Calculated properties

According to ωB97M-V//ωB97X-D3(BJ), the gas-phase dissociation SbH2(OtBu)⁺ → SbH(OtBu) + H⁺ (remark: not checked against measurements; the ion is at best metastable) has a dissociation energy D_0 of 7.51 eV.

According to HSE06, a La-for-Hf substitution adjacent to a Ta-for-Hf substitution in ferroelectric orthorhombic HfO2 (charge -1, spin 1/2, about C1 symmetry, nucleus: Ta with 7 O at 1.94 to 2.26 Å, part of the defect and with the most spin) (remark: the electron may be partly the host's own) has a Voronoi spin population of the atom of 0.673 electrons, a s contribution to the site's PAW-sphere spin magnetisation of 0.085 electrons, a p-orbital spin population in the atom's PAW sphere of 0.003 electrons, a d-orbital spin population in the atom's PAW sphere of 0.651 electrons and a f component of the site's PAW-sphere spin magnetisation of 0.001 electrons.

At the PBEsol with a finer k-mesh on r2SCAN+rVV10 geometries level, a short-circuited TiN(111)/HfO2(001)/TiN(111) capacitor with a polar Pca2_1 film and Ti-terminated electrodes (8 cation planes thick, rock-salt TiN strained to fit the film, abrupt single-domain model, polarization counted from cubic fluorite, with 1/2 O removed and 1/2 N added for each outermost cation at its top interface, polarized away from the top interface) (remark: the same calculation in HSE06 missed its lab check) shows a Φn (P pointing away from the interface) of 1.35 eV, an electron barrier height for polarization directed toward the interface of 1.09 eV, a hole Schottky barrier height with polarization pointing away from the interface of 3.03 eV and an EF − EV at the interface that the polarisation points towards of 3.29 eV.

At the DD-PBE0 level, an O vacancy in amorphous In-Hf-Zn oxide (In:Hf:Zn = 3:1:2) (remark: a learned potential made the glass; not checked against measurements; some of its traps are shallow in r2SCAN, and may ionise in a larger cell; leaves out sites that trap nothing; at some sites another trap is over 1 eV lower) shows a SD of the (+2/0) CTL over sites of 0.52 eV, a site-to-site standard deviation of the +2/0 thermodynamic transition level, allowing any energy-lowering hop in each charge state of 0.44 eV and a standard deviation over sites of the +2/0 transition level, both charges at one site of 0.39 eV.

According to B2GP-PLYP-D3(BJ)//ωB97X-D3(BJ), the gas-phase dissociative electron attachment e⁻ + W(CO)4(thf) → W(CO)3(thf)⁻ + CO (thf: tetrahydrofuran) (remark: not checked against measurements) has a thermochemical threshold at 0 K of 1.06 eV.

According to PBEsol on rescaled r2SCAN geometries, a free-standing 1.66 nm thick (101) film of IrSi in Pnma (24 atomic layers, both faces Ir-terminated and cut 0.21 Å above the next Si layer) (remark: functionals differ widely on its moments) has a max. site magnetic moment of 0.00 μB.

At the HSE06 level, an O-decorated regular Ge-Ge bond near the Ge(001)/nitrided GeO2 interface (1.1 Å into the Ge from interface 2) (remark: one site in one model; one charge is only metastable; the defect moves or rebonds away from this site; this method missed its lab check) shows an energy of the +1/0 charge transition level above the valence-band maximum of germanium of -1.24 eV.

According to LAK on r2SCAN geometries, Ti-doped 3C-SiC (F-43m, 7.6×10²⁰ cm⁻³, 1.56% of Si sites substituted) (periodic array of neutral dopants, at the undoped r2SCAN lattice, no spin-orbit coupling) (remark: not checked against measurements) has a ratio of free-carrier concentration in the host bands to dopant concentration of 0.00.

At the r2SCAN level, crystalline InGaZnO4 (R3m) containing 4.9×10²⁰ cm⁻³ of substitutional W on 4% of the In positions (crystal with Ga and Zn in separate layers, periodic array of neutral dopants, at the undoped r2SCAN lattice, site symmetry 3m, no spin-orbit coupling) (remark: not checked against measurements; dopant states pin the Fermi level, so the carrier count is an estimate) shows a W contribution to the conduction band minimum of 4.7 % and an Ec(minority spin) − Ec(majority spin) of 0.042 eV.

According to r2SCAN, a vacancy on the N sublattice adjacent to a H interstitial defect in hexagonal BN (at the measured lattice, charge 0, atom: B with 1 H at 1.18 Å and 2 N at 1.43 Å, 1.2 Å from the defect) (remark: the vacancy's electrons may be shared out unevenly) has a ground-state Bader charge of B of 2.09 e and a Δq_Bader(B) relative to the pristine bulk of -0.13 e.

According to RPBE on r2SCAN geometries, dissolved Os in VN in P-6m2 (rich limits set by the pure elements or spontaneous vacancies, ignoring other compounds) (remark: not checked against measurements) has a Q_int (equilibrium, V-rich, from the most stable site) of 10.05 eV and a Q_int (equilibrium, N-rich, from the most stable site) of 12.00 eV.

According to PBEsol, Cl diffusion along the Σ17 (410)[001] symmetric tilt grain boundary in fcc Cu (remark: the same calculation in r2SCAN missed its lab check; may depend on the cell's width) has a migration activation energy Em of interstitial(cy) Cl parallel to [001] of 0.76 eV.

According to r2SCAN+rVV10, a free-standing (101) film of 6 cation layers cut from tetragonal (P42/nmc) HfO2 (indexed on a 3.6 × 3.6 × 5.2 Å cell, with 2 H2O taken up on each face, doped with 1 La for Hf and 1 interstitial H per 45 Å² cell, dopants in the outermost cation layer at the face with the lower vacuum level before doping) (remark: not checked against measurements; includes the doped film's leaving its phase) has an ECN_av(La) of 7.0, a mean La–ligand bond length of 2.467 Å, a mean net atomic charge of La from Bader analysis of 2.21 e, a shortest La–H distance of 2.94 Å and an average change in the vectors between bonded atoms far from any dopant of 0.22 Å.

According to RPBE ΔSCF on r2SCAN+rVV10 geometries, a Cl atom (bonded to 3 Ni of the surface) of the adsorbed product of the step MoO2Cl2 → MoO2Cl* + Cl* on pristine Ni(111) (coverage 1.20 per nm²) (remark: its lab check passed, but had no case like this; the product may have lower forms) has an EB(Cl 2p3/2) (EF = 0, calibrated to one experimental line) of 198.58 eV.

According to collision-limit rate theory on ωB97M-V//ωB97X-D3(BJ), the gas-phase reaction Ga(NH2)F2 + NH3 → Ga(NH2)2F + HF (remark: this method missed its lab check on rates; no saddle was found, and the real rate may be far lower; the pair may be trapped as a complex) has an upper bound on log10(k∞/cm³ molecule⁻¹ s⁻¹) at 100 °C of -14.8, an upper bound on log10(k∞/cm³ molecule⁻¹ s⁻¹) at 200 °C of -13.5, an upper bound on log10(k∞/cm³ molecule⁻¹ s⁻¹) at 300 °C of -12.6 and an upper bound on log10(k∞/cm³ molecule⁻¹ s⁻¹) at 400 °C of -11.9.

According to r2SCAN+rVV10, the reaction In* + 3 F* + 2 CH3CN(g) → In vacancy + InF3(CH3CN)2(g) at a top In atom (originally bonded to 6 F) on InF3(01-12) (1.17 nm² cell) (remark: not checked against measurements) has an overall energy of reaction per atom etched of 3.23 eV.

According to r2SCAN+rVV10, SiH2Cl2 adsorbed on Pt(111)-(2×2)-O with 0.25 ML O in fcc hollows (coverage 0.94 per nm², intact) (remark: at best metastable, as a reacted form is lower in r2SCAN+rVV10) has a Q_Bader(adsorbate), net of 0.12 e and a change in work function on adsorption (ΔΦ) of -0.46 eV.

At the HSE06 level, a Ge-for-In substitution in InAl3P4 in P-43m, #215 (an ordered alloy) (remark: this method missed its lab check on levels) shows a PL FWHM (300 K, hole capture, initial charge 0) of 0.28 eV.

According to optB88-vdW//rev-vdW-DF2, the elementary step CH3C(O)2CHC(CH2)O* + * → CH3C(O)2CHC(CH)O* + H* on Rh(100) (remark: not checked against measurements) has an energy change of the surface reaction, each species adsorbed on its own of 0.36 eV.

At the r2SCAN-D4/SMD//B3LYP-D4 with no outer waters and a literature proton hydration energy level, the dissociation of aqueous [La(C6H5O7)(H2O)6] into H⁺ and [La(C6H5O7)(OH)(H2O)5]⁻ (ligand, in any protonation state: citrate) (remark: the same calculation in ωB97M-V/SMD missed its lab check; the method's mean absolute error on like measurements is 4.0 log units) shows a −log₁₀ Ka (T = 25 °C) of 13.8.

At the HSE06 level, an As atom (bonded to 1 Si at 2.42 Å and 3 In at 2.67 to 2.74 Å; bonded to the added Si; 1.9 Å into the InAs from the interface) at an In dangling bond (backed by two As and one O) with Si in place of the In (charge +1; spin moment 1 μB; 0.1 Å into the InAs from the interface) in a stack of HfO2 on In-terminated InAs(001) (remark: one small model of the interface) shows an IAO atomic charge of arsenic in the electronic ground state of -0.26 e.

At the HSE06 ΔSCF on r2SCAN+rVV10 geometries level, a surface Ga atom (bonded to 3 N, and to Cl of the adsorbate; 0.2 Å below the adsorbate-free surface's top heavy atom; one of 3 alike) beside reacted Si2Cl6 (split into Cl4Si2 (on Ga and N) and 2 × Cl (on Ga)) on GaN(10-10) (clean surface) (coverage 1.01 per nm²) (remark: its lab check passed, but had no case like this; other products may be lower) shows a Ga 2p3/2 binding energy shift relative to the substrate peak of 0.48 eV.

At the LAK on r2SCAN geometries level, MgZnO2 (Pmc21) with Nb on 12.5% of the Zn sites (2.6×10²¹ cm⁻³) (ordered alloy, periodic array of neutral dopants, at the undoped r2SCAN lattice, site symmetry m, no spin-orbit coupling) (remark: not checked against measurements; the host is distorted throughout the cell; another form is close in energy, and other methods may prefer it) shows a calculated average energy of the spin-majority Nb d gap state, referenced to the valence-band maximum of 3.17 eV, a calculated Ed,min − EV for the majority-spin Nb d level in the gap of 3.14 eV, a calculated E_top of the majority-spin Nb d gap level − E_VBM of 3.19 eV, a filling of the majority-spin Nb d level in the gap of 100 % and a Nb character of the majority spin in-gap Nb d level of 80 %.

According to G0W0@ωB97X-D3(BJ)//ωB97X-D3(BJ), gaseous WF4Cl (name: chlorotetrafluorotungsten) (remark: not checked against measurements) has an IE of occupied level 19, numbered from the top with degenerate levels merged of 18.8 eV, an IE of occupied level 20, numbered from the top with degenerate levels merged of 26.0 eV, an IE of occupied level 21, numbered from the top with degenerate levels merged of 35.9 eV, an IE of occupied level 22, numbered from the top with degenerate levels merged of 36.6 eV, an IE of occupied level 23, numbered from the top with degenerate levels merged of 37.4 eV and an IE of occupied level 24, numbered from the top with degenerate levels merged of 38.2 eV.

According to r2SCAN, an In atom (bonded to 5 O; to 6 O without the defect; 2.57 Å from the defect) at interstitial H (charge -1; as a hydroxyl; nearest metals In at 2.6 Å, In at 2.7 Å, In at 2.7 Å, In at 3.0 Å and In at 3.1 Å) in amorphous multicomponent oxide with In, Ga and Zn cations in a mole ratio of 4:1:1 (remark: such values missed their lab check, which had only other elements; a learned potential made the glass; it may ionize in a larger cell; metals trap two of the electrons, and in HSE06 such forms are almost never as stable as charge +1) has a C_Q(¹¹⁵In) of 237 MHz and a quadrupole asymmetry parameter η of 0.23.

At the RPBE on r2SCAN geometries level, vacancy-mediated migration of Ir in Nb in Im-3m, #229 (on Nb's site, paired with a vacancy of Nb) (remark: the same calculation in r2SCAN missed its lab check on differences between solutes) shows an intrinsic diffusion activation energy (equilibrium vacancies) of 4.15 eV and an activation energy of diffusion at a fixed vacancy concentration of 1.54 eV.

At the optB88-vdW//rev-vdW-DF2 level, the formation of Al(N(CH3)2)* and F* from Al(N(CH3)2)F* on the RuAl(110) surface terminated by aluminum and ruthenium (remark: this method puts whole depositions too far uphill) shows an energy change of the surface reaction, each species adsorbed on its own of 0.93 eV.

At the rev-vdW-DF2 level, (CH3)3CNH2 adsorbed on Ru(0001) precovered with 1.3 dmpd per nm² (1.59 nm² cell, dmpd: 2,4-dimethylpentadienyl) shows a shortest N–Ru bond length between adsorbate and surface of 2.25 Å, a d_max(C-C) within the adsorbate of 1.54 Å and a carbon–nitrogen bond length in the adsorbate of 1.50 Å.

According to rev-vdW-DF2//r2SCAN+rVV10, the reaction SiH2(NHtBu)2 → SiH2(NHtBu)* + NHtBu* (dissociative adsorption) on bare α-Al2O3(0001) (1.37 nm² cell) (remark: not checked against measurements; other bonds change too) has a product energy relative to the isolated reactants of -3.38 eV.

According to r2SCAN, a Ga atom (bonded to 5 O; 2.44 Å from the defect) at an O vacancy holding two H (charge +2; as one H on metal and a hydroxyl; the missing O was bonded to 3 Ga; nearest metals Ga at 1.9 Å, Ga at 2.3 Å, Ga at 2.5 Å, Ga at 2.7 Å and Ga at 2.9 Å) in amorphous Ga2O3 (a-Ga2O3) (remark: not checked against measurements; a learned potential made the glass; without the cell's charged background, about 0.2 eV higher per unit of positive charge; with the core hole its sign may differ) has an initial-state contribution to the Ga 1s binding energy shift from the average over Ga atoms in the defect-free film of 0.28 eV and a Ga 1s binding energy shift without final-state effects, relative to the same atom in the absence of the defect of 0.38 eV.

According to PBEsol on HSE06 geometries, a Zn-for-Al substitution in wurtzite AlN (charge +1, spin 1, about Cs symmetry, nucleus: Al with 4 N at 1.87 to 1.91 Å, 1.91 Å from the atom with the most spin, mean of 3 alike) (remark: the isotropic part lacks core polarization) has a ²⁷Al isotropic hyperfine coupling constant of -7.24 MHz and a ²⁷Al anisotropic hyperfine constant b (A∥ = a + 2b) of 0.49 MHz.

According to r2SCAN+rVV10, antipolar orthorhombic (Pbca) ZrO2 (clamped to the polar phase's (011) plane at +2% biaxial strain, in its own lowest orientation) has an average QTAIM atomic charge of Zr of 2.69 e and an average QTAIM atomic charge of O of -1.35 e.